{"formula": "Al_n cluster (n = 3) on silylated α-cristobalite SiO2(101) (OSiMe3 coverage 2.4 nm⁻², OH coverage 2.4 nm⁻²)", "case": "most stable isomer not lying flat on the surface", "xc": "r2SCAN+rVV10", "remark": "may include a change of the surface itself; an atom lies within the surface", "d_min(Al-Al) in the cluster [angstrom]": 2.45, "d_min to surface O [angstrom]": 2.00, "net atomic charge summed over the cluster, Bader method [e]": 0.23, "sum of the Hirshfeld spin moments of the cluster atoms [μ_B]": 0.8, "E_adh, frozen free-cluster reference (positive = bound) [eV]": 0.67}